Simulation summary

[PBEsol] PtAg3Cu4(11-20) surface in No. 160, film 5.4 angstroms in thickness: workfunction = 4.47 eV
[r2SCAN] TiSiGe in Fdd2, (100) surface, 6.1 Å film: workfunction = 4.05 eV
[PBE] Al3Ga3As4Sb2(010) surface in No. 8, film 6.3 angstroms in thickness (remark: doubtful): workfunction = 4.68 eV
[PBEsol] Ni3Fe(100) surface in No. 139, film 3.5 angstroms in thickness: workfunction = 4.55 eV
[LDA] FeSb2, (010) film, about 13 Å thick, with P for the outermost Sb: workfunction = 4.81 eV
[PBE] HfTiSi2 in Pmc21, (010) surface, 10.3 Å film: workfunction = 3.94 eV
[PW91] PdNiGe2 in P21/m, (010) surface, 3.6 Å film: workfunction = 4.66 eV
[r2SCAN] HfSnS2Se2, Sn-site Sb in a sheet, 25% Sb doping: workfunction = 5.94 eV
[PBEsol] dicobalt boride(101) surface in No. 140, film 7.9 angstroms in thickness: workfunction = 4.83 eV
[SCAN] As3P(10-11) surface in No. 166, film 10.8 angstroms in thickness: workfunction = 4.58 eV
[BLYP] LiRh2As(110) surface in No. 225, film 8.3 angstroms in thickness: workfunction = 3.68 eV
[PBEsol] NbRu2Al(110) surface in No. 123, film 6.5 angstroms in thickness: workfunction = 4.50 eV
[PBEsol] CoNiAl2 in P21, (001) surface, 4.6 Å film: workfunction = 4.69 eV
[optB88-vdW] dicopper antimonide, (001)-oriented film, ≈12 Å thick, Sb → Pb substitution at the outermost Sb sites: workfunction = 3.95 eV
[r2SCAN] CaPd2As2, (100)-oriented film, roughly 9 angstroms thick, using the ordered phase's crystallographic axes, outermost arsenic atoms replaced by phosphorus: workfunction = 4.02 eV
[PBE+D3(BJ)] PdNb2S3Se3 in No. 8, two-dimensional crystal, number of layers: 1 (remark: doubtful): workfunction = 5.33 eV